Simulation summary

According to r2SCAN+rVV10, the reaction GeH2(g) → GeH2* (addition to dangling bonds; the Ge atom bridges the two sites) at the two atoms of one dimer (bare Si and bare Si) on otherwise hydrogen-terminated Si(001) 2x1 surface (surface supercell of 2.36 nm²) has a zero-point energy correction to the reaction energy from the separated reactants to the product of 0.14 eV.